Simulation summary

According to HSE06, a neutral As-on-Sb antisite (site 4 of 4) in In5GaAs2Sb4 (P1) (36-atom cell, from the pure elements) (remark: doubtful: it includes the strain energy of another functional's geometry) has a formation enthalpy of -0.17 eV.